| Compound | Space group | Case | Method | Remark | Result |
|---|---|---|---|---|---|
| uncovered (110) face of tungsten | - | surface W atom (bonded to H and 10 W, and to N and Zr of the adsorbate; level with the adsorbate-free surface's top heavy atom) beside reacted Zr(NMe2)4 (split into C8H23N4Zr (on W) and H (on W)), adsorbate coverage of 0.88 per nm² | r2SCAN+rVV10 | other products may be lower | bonded W–H distance 2.00 Å; W-W bond length (min) 2.64 Å; d_max(W–W) 3.38 Å; W–N(ads) bond length 2.31 Å; W–Zr(ads) bond length 2.94 Å |
| gas-phase dissociative electron attachment e⁻ + Ru(allyl)Br(CO)3 → Ru(allyl)(CO)3 + Br⁻ | - | - | r2SCAN-D4//ωB97X-D3(BJ) | not checked against measurements | thermochemical threshold at 0 K -0.38 eV |
| clean (110) facet of Mo | - | reaction C4H10N* → C4H8 + NH2* at a full inhibitor layer of butylamine (bound by BuNH2 → C4H10N* + ½ H2; 5.9 per nm²), cell footprint 1.54 nm² | transition-state theory on optB88-vdW//r2SCAN+rVV10 | r2SCAN+rVV10 missed its lab check on layers' densities and losses; a lower path may exist; the loss may only thin the layer; with estimated vibrations | log10(r_net / s⁻¹) per site at 150 °C, competing reactions neglected -4.4; log10(r_net / s⁻¹) per site at 250 °C, competing reactions neglected -0.6; log10(r_net / s⁻¹) per site at 350 °C, competing reactions neglected 1.8; log10(r_net / s⁻¹) per site at 450 °C, competing reactions neglected 3.5 |
| gas-phase dissociation Ru(MeCp)(NH2) → Ru(NH2) + MeCp | - | - | ωB97M-V//ωB97X-D3(BJ) | not checked against measurements | bond strength (BDE, 0 K) 4.38 eV |
| vanadium aluminum carbide | P63/mmc, no. 194 | H_i diffusion, over-barrier hopping only, fastest axis, (001) in-plane, in H2 at 1 bar, treated as a dilute solid solution with no compound precipitating | r2SCAN+rVV10 + harmonic transition-state theory on rescaled r2SCAN geometries and vibrations | not checked against measurements | log₁₀ of the permeability Φ (atoms m⁻¹ s⁻¹) at 100 °C 9.4; log₁₀ of the permeability Φ (atoms m⁻¹ s⁻¹) at 400 °C 13.7; log₁₀ of the permeability Φ (atoms m⁻¹ s⁻¹) at 800 °C 15.7 |
| the aqueous cleavage of the Si-O bond of Si(CH3)3-OSiH3 (a cluster model of a low-k organosilicate) by HF with HCl | - | 3 further explicit waters, etchant at 1 mol/L, its parts already together, direct path with no adduct | r2SCAN-D4/SMD//B3LYP-D4 | this method missed its lab check | relative Gibbs energy of the pre-reactive complex (25 °C, separated reactants as zero) 26.2 kJ mol⁻¹; ΔG‡ relative to separated reactants (Si–F forming, Si–O breaking, 3 H transfers, 25 °C) 86.6 kJ mol⁻¹; free energy of the product complex with respect to the isolated reactants at 25 °C 15.6 kJ mol⁻¹ |
| methylated amorphous SiO2 with 2.8 Si-CH3/nm² and 1.4 OH/nm² (model of SiOCH) | - | (ethylcyclopentadienyl)(pyrrolyl)ruthenium adsorbed on a full inhibitor layer of bis(dimethylamino)dimethylsilane (bound by SiMe2(NMe2)2 + H* → SiC4H12N* + C2H7N; 0.7 per nm²), cell footprint 1.45 nm² | transition-state theory on ωB97M-V//r2SCAN+rVV10 | not checked against measurements; one patch of a glass that a learned potential made; the slab may have a lower form; with estimated vibrations | activation energy of non-dissociative desorption at 250 °C (Arrhenius) 0.68 eV; common logarithm of k_des in s⁻¹ for the molecularly adsorbed species leaving intact at 150 °C 9.9; common logarithm of k_des in s⁻¹ for the molecularly adsorbed species leaving intact at 250 °C 11.4; common logarithm of k_des in s⁻¹ for the molecularly adsorbed species leaving intact at 350 °C 12.5 |
| AlTi2N | P63/mmc, no. 194 | Si diffusing by the vacancy mechanism, replacing aluminum, with an aluminum-site vacancy as its partner | RPBE on r2SCAN geometries | not checked against measurements | solute–vacancy binding energy (positive = attractive) 0.15 eV |
| monoclinic hafnium oxide | P21/c, no. 14 | Co dopant on a Hf site (CoHf), charge +1, spin 1, about C1 symmetry, nucleus: Hf with 7 O at 2.03 to 2.37 Å, 4.1 Å from the atom with the most spin | HSE | a lower, rearranged state exists; the ground state is unsure | local spin population from Voronoi analysis -0.008 electrons; integrated p spin density inside the atomic PAW sphere -0.001 electrons; atomic d spin population ρd (PAW sphere) -0.007 electrons |
| an isolated pair of neutral Sb and Re atoms | - | lowest electronic state found, relative to the separate atoms | scalar-relativistic LDA | not checked against measurements | pair potential V(r) at r = 0.4 Å 8320.1 eV; pair potential V(r) at r = 0.45 Å 5754.2 eV; pair potential V(r) at r = 0.5 Å 4110.6 eV; pair potential V(r) at r = 0.6 Å 2248.6 eV; pair potential V(r) at r = 0.7 Å 1284.8 eV; pair potential V(r) at r = 0.8 Å 755.3 eV |
| surface step CH3CH(CH3)CH(CH3)CH3(ads) → CH3CH(CH3)C(CH3)CH3(ads) + H(ads) on CsCl-structured RuSi(110) with mixed Ru/Si termination | - | - | r2SCAN+rVV10//rev-vdW-DF2 | the same calculation in rev-vdW-DF2 missed its lab check; the barrier may be too low, as DFT didn't follow the whole path | intrinsic activation energy of the surface step, from the adsorbed reactant 1.43 eV; energy of the activated complex relative to the reactant in the gas phase 0.72 eV |
| Ba-doped m-HfO2 (P21/c), 3.12 cat% Ba, with 1.56% compensating O vacancies | - | no applied stress, one SQS realization with cell contents Hf31BaO63 | r2SCAN+rVV10 | not checked against measurements | Hill average of the bulk modulus, KH 178 GPa; VRH shear modulus 99 GPa |
| wurtzite Al0.67Sc0.33N(0001) capacitor with short-circuited Pt(111) electrodes | - | 8 cation planes thick, ordered alloy with zigzag chains of the rarer cation, at -2% biaxial strain, fcc Pt strained to fit the film, abrupt single-domain model, planes counted from the interface that the polarization points away from | r2SCAN+rVV10 | not checked against measurements | avg. cation Bader charge, cation plane no. 7 2.22 e; avg. cation Bader charge, cation plane no. 8 2.18 e |
| single Re atom on freestanding pristine monolayer 1T-ZrS2 | - | - | rev-vdW-DF2 on r2SCAN+rVV10 geometries | the same calculation in r2SCAN+rVV10 missed its lab check; may not be converged; a second code binds it more weakly | binding energy at the most stable site, relative to the free atom (positive = bound) 4.79 eV; energy of the transition state for crossing the sheet, with the free atom as zero -3.21 eV |
| aqueous [Fe(NH3)(OH)(H2O)3]⁺ | - | trigonal bipyramidal, quintet | ωB97M-V/SMD//B3LYP-D4 with no outer waters | - | Wiberg bond index between Fe and coordinated ammonia 0.23; WBO(Fe–OH) 0.41; minimum iron–water Wiberg bond index 0.13; WBI_max(Fe–OH₂) 0.16 |
| Pca2₁ ZrO2 with 3.12% Co on cation sites, compensated by vacancies on 1.56% of O sites | - | zero stress, single Zr31CoO63 SQS, lowest-energy unconstrained switching path found, 32 f.u. reversed | HSE06 on r2SCAN+rVV10 geometries | - | calculated energy band gap (at the transition state) 4.6 eV |
| Ba-doped m-ZrO2 (P21/c), 3.12 cat% Ba, with 1.56% compensating O vacancies | - | polar-phase (001) in-plane lattice, ε∥ = +2%, this phase in its lowest-energy epitaxial orientation, single quasirandom Zr31BaO63 supercell | r2SCAN+rVV10 | - | effective coordination number around Ba 5.8; mean interatomic distance from Ba to its bonded neighbors 2.542 Å; effective coordination number around Zr 6.6; mean interatomic distance from Zr to its bonded neighbors 2.137 Å; effective coordination number around O 3.3; mean interatomic distance from O to its bonded neighbors 2.140 Å |
| B-substituted wurtzite Al0.67Sc0.33N (16.7% cation-site substitution) | - | (0001) film, +3% epitaxial strain, one Al24Sc16B8N48 SQS supercell, single-domain state | r2SCAN+rVV10 | this method missed its lab check | piezoelectric modulus d33,f of a laterally clamped film along the surface normal 19.26 pm/V |
| Nb(110) with 3.3×10¹⁴ F/cm² on its terrace | - | etch step *NbF2 + *F → NbF3(g) (the Nb is an adatom, and takes F from the terrace), simulation cell with a 1.23 nm² cross-section parallel to the surface | rev-vdW-DF2//r2SCAN+rVV10 | not checked against measurements; the open-shell product is less sure | ΔE to the separated products 4.18 eV; desorption energy of the gaseous reaction product 3.63 eV |
| Si (Fd-3m) with Ga on 3.12% of the Si sites (1.5×10²¹ cm⁻³) | - | periodic array of neutral dopants, at the undoped r2SCAN lattice, no spin-orbit coupling | LAK on r2SCAN geometries | the same calculation in HSE06 missed its lab check | optical hole mass with EF shifted rigidly in the undoped host bands to give the same hole count 0.409 m_e; bare plasma frequency ωp of the pristine host under rigid-band p-type doping to the same carrier density 2.29 eV |
| the gas-phase dissociation Mo(MeCp)(CO)⁻ → Mo(CO)⁻ + MeCp | - | - | ωB97M-V//ωB97X-D3(BJ) | not checked against measurements; a ground state's spin is unsure; spin-contaminated | energy change on dissociation at 0 K 3.86 eV |
| [Cd(H3SiO4)(H2O)5]⁺ in aqueous solution | - | octahedral, singlet, ligand bound by 1 O, protonated at O ×3; ligand, in any protonation state: silicate | B3LYP-D4/C-PCM with no outer waters | - | O–H bond length for the most positively charged H 0.971 Å; ZPVE 442.2 kJ mol⁻¹; ligancy of Cd 6 |
| (0001) face of 4H-SiC with a single OH on every outermost silicon | - | reaction Mo(CO)6 → Mo(CO)5* + CO, cell footprint 0.98 nm² | r2SCAN+rVV10 | on the hexagonally stacked one of this polytype's two terraces | Mo–O separation at the saddle point for the bond that forms 3.34 Å; Mo–C separation at the saddle point for the bond that breaks 3.23 Å; lower bound on the imaginary frequency along the reaction coordinate at the transition state 86 cm-1; ΔE_ZPE of the transition state with respect to the isolated reactants -0.03 eV |
| atomic F adsorbed on Cu(111) | - | - | RPBE//rev-vdW-DF2 | the same calculation in rev-vdW-DF2 missed its lab check on binding energies | Gibbs adsorption energy within the harmonic approximation at 200 °C and 10 Pa -2.50 eV; Gibbs adsorption energy within the harmonic approximation at 300 °C and 10 Pa -2.30 eV; Gibbs adsorption energy within the harmonic approximation at 400 °C and 10 Pa -2.09 eV |